DFT results

Task: estimate the r²SCAN+rVV10 result for an F atom (bonded to Mg of the surface; accepting an H bond from O) of reacted HF (split into F (on Mg) and H (on O)) on clean MgO(100) (coverage 0.71 per nm²) (remark: other products may be lower).
Answer: bond length F-Mg (to the surface) 1.94 Å, hydrogen-bond length from H to its acceptor (accepted from O) 1.39 Å and height above the adsorbate-free surface's top heavy atom 1.9 Å